Computed values

We ran r2SCAN meta-GGA on Ga6AlP3As4 (Imm2) and found that its a-axis length is 3.945 Å, its lattice parameter b is 3.945 Å, its cell parameter along the c axis is 38.99 Å, its density ρ is 4.586 g/cm3 and its avg. NN distance r_NN is 2.406 Å.
We ran r2SCAN+D3(BJ) on monoclinic C2H8N4O3 (P21/c, #14) (at 0.5 GPa) and found that its a-axis length is 8.877 Å, its lattice parameter b is 4.809 Å, its cell parameter along the c axis is 12.97 Å, its density ρ is 1.633 g/cm3, its avg. NN distance r_NN is 1.075 Å and its shortest H–X distance (X in the first shell) is 0.979 Å.
We ran r2SCAN meta-GGA on ε-TaN (P-62m, #189) (+2% uniaxial strain along [1-100]) and found that its a-axis length is 5.279 Å, its cell parameter along the c axis is 2.905 Å, its density ρ is 14.04 g/cm3, its avg. NN distance r_NN is 2.088 Å, its shortest Ta–X distance (X in the first shell) is 2.040 Å and its first-shell Ta bond distance (max.) is 2.181 Å. Measurements on unstrained TaN (hexagonal, P-62m) find a density of 14.1 g/cm³ (directly measured, not X-ray density). Measurements on unstrained TaN (ε, hexagonal, P-62m) find a = 5.185, c = 2.908 Å (powder, Debye-Scherrer X-ray diffraction).
When Ta2IrAl3 (P63/mmc) (at 16 GPa) is calculated with r2SCAN meta-GGA, the a-axis length is 5.009 Å, the cell parameter along the c axis is 7.872 Å, the density ρ is 12.33 g/cm3, the avg. NN distance r_NN is 2.577 Å, the shortest Ta–X distance (X in the first shell) is 2.828 Å and the first-shell Ta bond distance (max.) is 3.097 Å.